First-principles data

Task: estimate the transition-state theory with Eckart tunneling on PBE0-D3(BJ)//ωB97X-D3(BJ) result for the gas-phase oxidative addition Rh(acac)(cod) + HI → RhH(acac)(cod)I (acac: acetylacetonate, cod: 1,5-cyclooctadiene) (remark: the same calculation in ωB97M-V missed its lab check on rates; may be far slower at low pressure).
Answer: log10 k_HPL at 100 °C (k in cm³/molecule/s) -14.4, log10 k_HPL at 200 °C (k in cm³/molecule/s) -14.4, log10 k_HPL at 300 °C (k in cm³/molecule/s) -14.3 and log10 k_HPL at 400 °C (k in cm³/molecule/s) -14.3